Computed values

RnF4 [P21/c]; r²SCAN+rVV10; avg. Bader charge (Rn) 2.52 e; avg. Bader charge (F) -0.63 e